First-principles data

Compound, Symmetry, Case, Theory, Result, experiment
MgCdZnO3, "P3m1, No. 156", under uniaxial strain of +3% in the [0001] direction, revPBE+D3, ΔE vs. the undeformed cell 5.962 meV/atom; σ_uniaxial (tensile > 0) 4.840 GPa, -
monoclinic NaOH, -, under uniaxial strain of +0.8% in the [001] direction, PBE, lattice parameter a 3.435 Å; unit-cell parameter b 3.420 Å; c 6.014 Å; calculated density 1.962 g/cm³; average nearest-neighbor distance 1.427 Å; shortest bond length from O to its first coordination sphere 0.973 Å, unstrained NaOH (Cmcm): density = 2.03 g/cm³